Computed values

orthorhombic Ga$_{2}$MgGeN$_{4}$ (No. 31), wavelength: 589 by HSE06 with independent particles, at long wavelengths -> independent-particle refractive index n(λ → ∞) from the HSE06 band structure 2.12, Δn(ω→0) (IPA on HSE06 bands) 0.018
Ba4H6O (P63mc), wavelength: 589 by HSE06 with independent particles, at long wavelengths -> independent-particle refractive index n(λ → ∞) from the HSE06 band structure 1.86, Δn(ω→0) (IPA on HSE06 bands) 0.009
rhombohedral Ga$_{4}$CdP$_{4}$S (No. 160), wavelength: 589 by HSE06 with independent particles, at long wavelengths -> independent-particle refractive index n(λ → ∞) from the HSE06 band structure 2.77, Δn(ω→0) (IPA on HSE06 bands) 0.006